DFT results

r²SCAN gives a (100)-oriented surface of ordered Rb0.5Li0.5Br (Immm) (thickness t = 6.4 Å) an EA of 1.52 eV.